[rVV10] AlAs₂Ga (P3̄m1, trigonal): density = 4.101 g/cm³, mean distance to the nearest neighbour = 2.469 Å, lattice constant a = 4.062 Å, lattice constant c = 13.97 Å, mean distance from the Ga site to its 4 nearest neighbours = 2.541 Å
[DFT (PBEsol)] Ba₂Si₃ (Imm2, orthorhombic): density = 4.033 g/cm³, mean distance to the nearest neighbour = 2.744 Å, lattice constant a = 3.937 Å, lattice constant b = 9.282 Å, lattice constant c = 8.089 Å, mean distance from the Si site to its first shell of neighbours = 2.350 Å
[DFT (r2SCAN)] GeO₈Si₃ (P321, trigonal): density = 2.453 g/cm³, mean distance to the nearest neighbour = 1.618 Å, lattice constant a = 5.053 Å, lattice constant c = 17.44 Å
[PBE+D3(BJ)] tungsten triselenide (P6/mmm, hexagonal): density = 5.464 g/cm³, mean distance to the nearest neighbour = 2.459 Å, lattice constant a = 9.514 Å, lattice constant c = 4.893 Å, shortest distance from W to another atom = 2.447 Å
[DFT (PBEsol)] CuPt-ordered AsGa₂P: density = 4.773 g/cm³, mean distance to the nearest neighbour = 2.379 Å
[rVV10] Br₂Cl₂MnZn (C2/m, monoclinic): density = 3.958 g/cm³, mean distance to the nearest neighbour = 2.560 Å, lattice constant a = 12.30 Å, lattice constant b = 3.766 Å, lattice constant c = 6.442 Å, β of the conventional cell = 99.20 °
[DFT (PBEsol)] tungsten(VI) sulfide (Pm3̄m, cubic): density = 4.662 g/cm³, mean distance to the nearest neighbour = 2.319 Å, lattice constant a = 4.638 Å, mean distance from the S site to its 2 nearest neighbours = 2.319 Å
[DFT (PBEsol)] AuNiSn₈ (C222, orthorhombic): density = 8.520 g/cm³, mean distance to the nearest neighbour = 2.712 Å, lattice constant a = 6.401 Å, lattice constant b = 11.42 Å, lattice constant c = 6.427 Å, mean distance from the Ni site to its 8 nearest neighbours = 2.697 Å
[DFT (PBE)] BaO₆SnZr₂ (P4/mmm, tetragonal): density = 5.966 g/cm³, mean distance to the nearest neighbour = 2.269 Å, lattice constant a = 4.207 Å, lattice constant c = 8.406 Å, mean distance from the Sn site to its 12 nearest neighbours = 2.964 Å
[DFT (PBEsol)] O₆Pb₂SnTi (P4mm, tetragonal): density = 8.540 g/cm³, mean distance to the nearest neighbour = 2.047 Å, lattice constant a = 5.615 Å, lattice constant c = 4.175 Å, shortest distance from Pb to another atom = 2.536 Å
[DFT (PBEsol)] GaN₂Sc (P3m1, trigonal): density = 4.633 g/cm³, mean distance to the nearest neighbour = 1.984 Å, lattice constant a = 3.359 Å, lattice constant c = 5.235 Å, mean distance from the Sc site to its 4 nearest neighbours = 2.060 Å
[DFT (PBE)] hafnium(IV) oxide (P4₂/nmc, tetragonal): density = 10.30 g/cm³, mean distance to the nearest neighbour = 2.061 Å, lattice constant a = 3.594 Å, lattice constant c = 5.256 Å, shortest distance from Hf to another atom = 2.061 Å [experiment: HfO2 (tetragonal, P42/nmc): density = 10 g/cm³ (high-temperature form)]
[DFT (LDA)] GeS₂Se₂Si (P1, triclinic), ordering with P1 symmetry, 67% of pairs unlike: density = 3.869 g/cm³, mean distance to the nearest neighbour = 2.194 Å
[DFT (PBEsol)] Cd₂Co (Fddd, orthorhombic): density = 9.251 g/cm³, mean distance to the nearest neighbour = 2.621 Å, lattice constant a = 5.160 Å, lattice constant b = 8.822 Å, lattice constant c = 17.90 Å, mean distance from the Cd site to its 4 nearest neighbours = 2.671 Å
[DFT (PBEsol)] As₂O₂Sn₂Zn₃ (I4/mmm, tetragonal): density = 6.870 g/cm³, mean distance to the nearest neighbour = 2.378 Å, lattice constant a = 4.052 Å, lattice constant c = 18.12 Å, mean distance from the Sn site to its 4 nearest neighbours = 2.560 Å
[DFT (PBEsol)] CSi₂ (Imma, orthorhombic): density = 3.116 g/cm³, mean distance to the nearest neighbour = 1.817 Å, lattice constant a = 2.606 Å, lattice constant b = 11.55 Å, lattice constant c = 4.826 Å, mean distance from the C site to its 4 nearest neighbours = 1.751 Å
[DFT (PBEsol)] CPbSnTa (P3m1, trigonal): density = 10.37 g/cm³, mean distance to the nearest neighbour = 2.434 Å, lattice constant a = 3.331 Å, lattice constant c = 17.29 Å, mean distance from the Pb site to its first shell of neighbours = 3.109 Å
[DFT (r2SCAN)] NiSi2 (Fm-3m), +1.5% uniaxial strain along [001]: density = 4.883 g/cm³, mean distance to the nearest neighbour = 2.332 Å, shortest distance from Si to its first shell of neighbours = 2.332 Å, longest distance from Si to its first shell of neighbours = 2.332 Å, mean transverse strain = -0.584 % [experiment: unstrained NiSi2 (cubic, Fm-3m): density = 4.83 g/cm³ (298 K)]
[DFT (PBEsol)] pyrite-type CdSe₂ (Pa3̄, cubic): density = 6.201 g/cm³, mean distance to the nearest neighbour = 2.519 Å, lattice constant a = 6.616 Å, mean distance from the Cd site to its 6 nearest neighbours = 2.795 Å [experiment: a = 6.615 Å (pyrite type, high-pressure phase)]
[DFT (PBE)] AuPdZn₂ (Fm3̄m, cubic): density = 11.79 g/cm³, mean distance to the nearest neighbour = 2.708 Å, lattice constant a = 6.254 Å, mean distance from the Pd site to its 8 nearest neighbours = 2.708 Å
[DFT (PBEsol)] HfCo2 (Fd-3m), -1.5% biaxial strain in the (001) plane: density = 12.79 g/cm³, mean distance to the nearest neighbour = 2.503 Å, shortest distance from Co to its first shell of neighbours = 2.364 Å, longest distance from Co to its first shell of neighbours = 2.399 Å, strain normal to the (001) plane = 1.380 %
[DFT (PBEsol)] Ga2SeS (Pmn21): density = 4.923 g/cm³, lattice constant a = 3.740 Å, mean distance from the Ga site to its 4 nearest neighbours = 2.428 Å
[DFT (PBE)] GePbSn₂ (Pmm2, orthorhombic): density = 6.168 g/cm³, mean distance to the nearest neighbour = 2.785 Å, lattice constant a = 4.581 Å, lattice constant b = 4.628 Å, lattice constant c = 6.568 Å, mean distance from the Pb site to its 4 nearest neighbours = 2.858 Å
[DFT (r2SCAN)] CrLa₂NiO₆ (Fm3̄m, cubic): density = 7.009 g/cm³, mean distance to the nearest neighbour = 2.075 Å, lattice constant a = 7.715 Å, mean distance from the Cr site to its 6 nearest neighbours = 1.906 Å
[DFT (PBE)] As₂BiGa₃ (I4̄m2, tetragonal): density = 5.865 g/cm³, mean distance to the nearest neighbour = 2.564 Å, lattice constant a = 4.233 Å, lattice constant c = 17.95 Å, mean distance from the As site to its 4 nearest neighbours = 2.534 Å
[DFT (r2SCAN)] 4H-SiC (P63mc), started as P63mc: density = 3.225 g/cm³, mean distance to the nearest neighbour = 1.884 Å, lattice constant a = 3.077 Å, lattice constant c = 10.07 Å, shortest distance from Si to another atom = 1.883 Å [experiment: density = 3.21 g/cm³ (mixed 4H and 6H, ceramic, sintered with 1.5 wt% C added, about 0.6 wt% O in powder), a = 3.073, c = 10.05 Å (4H)]
[DFT (PBE)] BiSbO2S2 (Cmmm): density = 6.037 g/cm³, mean distance to the nearest neighbour = 2.322 Å, lattice constant a = 7.438 Å, lattice constant b = 9.115 Å, lattice constant c = 3.463 Å, mean distance from the S site to its first shell of neighbours = 2.513 Å
[r2SCAN+D3(BJ)] zirconium(IV) selenide (P4₂/nmc, tetragonal): density = 5.809 g/cm³, mean distance to the nearest neighbour = 2.673 Å, lattice constant a = 4.616 Å, lattice constant c = 6.687 Å, shortest distance from Zr to another atom = 2.673 Å [experiment: ZrSe2 (hexagonal, P-3m1): density = 5.48 g/cm³]
[DFT (PBEsol)] TaV (R3̄m, rhombohedral): density = 12.00 g/cm³, mean distance to the nearest neighbour = 2.774 Å, lattice constant a = 2.891 Å, lattice constant c = 13.29 Å, mean distance from the V site to its 12 nearest neighbours = 2.833 Å
[DFT (r2SCAN)] BeF₄NaRb (P6₃, hexagonal): density = 2.832 g/cm³, mean distance to the nearest neighbour = 1.828 Å, lattice constant a = 5.381 Å, lattice constant c = 9.048 Å, mean distance from the Rb site to its 9 nearest neighbours = 2.976 Å
[DFT (PBE)] CHfNW (P3m1, trigonal): density = 14.24 g/cm³, mean distance to the nearest neighbour = 2.222 Å, lattice constant a = 3.000 Å, lattice constant c = 5.813 Å, mean distance from the W site to its 6 nearest neighbours = 2.192 Å
[rev-vdW-DF2] MoZrTe4 (P-6m2): density = 7.012 g/cm³, mean distance to the nearest neighbour = 2.823 Å, lattice constant a = 3.699 Å, lattice constant c = 13.94 Å, mean distance from the Zr site to its 6 nearest neighbours = 2.883 Å